Calculated properties

CrTaC2 (P4/mmm), (110) surface, 8.6 Å film | LDA | theoretical band gap 0.0 eV